Calculated properties

compound  space group  system  theory  remark  calculated band gap E_g [eV]  measured
Ga4P3As  R3m  -  r²SCAN  -  1.65  GaP0.75As0.25 (alloy, F-43m): band gap = 2.12 eV (300 K, indirect, single-crystal epitaxial film, optical measurement)
magnesium cadmium mercury selenide MgCd2Hg2Se5  I-4m2  -  revM11  doubtful: the k-mesh, or the interpolation on it, may be too coarse  6.20  -
Cd3Zn2Se3Te2  Cm  -  GW (G0W0@PBEsol)  -  1.14  -
CsCl-type RuGa  -  -1.5% equibiaxial strain in (001)  HSEsol  -  0.00  -
C10H10Fe  P21/c  at 2 GPa  evGW0@r²SCAN  -  4.97  -
Nb3Cr2Mo4 intermetallic  P-3m1  fixed Nb3W2Mo4 cell  HSE  -  0.00  -
tungsten gallium iodide WGaI6  F-43m  -  r²SCAN+SOC  -  0.00  -
Pt2FeSi  Fmmm  -  r²SCAN  -  0.00  -
C6H4BCl3N2Te  C2/m  on the lattice of C6H4BCl3N2Se  v2-sregTM  -  1.32  -
GaAl4As2Sb3  I-4m2  -0.5% equibiaxial strain in (001)  r²SCAN+D4  -  1.23  -
barium bismuth sulfide Ba4Bi2S  I4/mmm  at 1.5 GPa  DFT-LDA  -  0.48  -
C6H8Cl2N2Pd  P2/c  -  rVV10  -  1.11  -
Lu2SSe2  Imm2  -  HSE  -  2.38  -
tungsten molybdenum silicide W3MoSi2  Fmm2  fixed Ta3MoSi2 cell  DFT-LDA  -  0.00  -
C10H10Br4  P21/c  at 4 GPa  HSE06+D3(BJ)  -  3.56  -
GaSCl  R3m  -  HSE06+D3  -  3.93  -